Calculated properties

Task: estimate the r2SCAN result for the recoil ejection of SiH from the surface of Si(100)-(2×1) with one OH and one H on each dimer, all OH on the same side of the dimer row (COM kick to SiH along the outward normal, 3 Si-Si bonds to slab, group's Si at depth 2.04 Å from topmost atom, A_cell = 1.18 nm², T = 0 K).
Answer: ⟨d(Si-Si)⟩ to the surface before the kick 2.37 Å, Si-H bond length within the group before the kick 1.49 Å and group Bader charge q_Bader before recoil -0.04 e